Formula & Symmetry & Method & Polycrystalline longitudinal sound velocity [km/s] & Transverse acoustic velocity v_T in polycrystalline form [km/s] & Debye temperature from elastic constants [K] \\
\hline
Pd3Pt3Ag2 & No. 10 & DFT-PBEsol & 4.367 & 2.022 & 274.1 \\
Zr8As3P & I4mm & DFT-PBEsol & 5.452 & 2.822 & 353.0 \\